Calculated properties

rev-vdW-DF2 predicts that aniline adsorbed on bare NiAl(110) (coverage 1.08 per nm², intact) has a min. d(N–Al), adsorbate N to surface Al of 2.19 Å.